* monoclinic hafnium dioxide (P21/c), nearest-neighbor W_Hf–Sn_Hf pair, charge +1, spin 1/2, about C1 symmetry, nucleus: Hf with 7 O at 2.03 to 2.24 Å, 3.29 Å from the atom with the most spin: DD-PBE0 on HSE06 geometries (remark: hardly checked against measurements for such a metal; the isotropic part lacks core polarization) isotropic ¹⁷⁷Hf hyperfine coupling a 6.51 MHz, axial ¹⁷⁷Hf hyperfine coupling b (A∥ = a + 2b) 0.38 MHz